Computed values

## Ag2HgSnTe2Se2 (P1)
the study of doping limits (r2SCAN+rVV10, against HSE06's band edges) results
p-type doping limit relative to the valence band maximum: 0.20 eV
n-type pinning energy below the CBM: 0.00 eV
min(n-type doping limit below CBM, p-type doping limit above VBM): 0.00 eV

## orthorhombic SnGeO4 (No. 65)
the study of doping limits (r2SCAN, against HSE06's band edges) results
p-type doping limit relative to the valence band maximum: 0.89 eV
n-type pinning energy below the CBM: -1.83 eV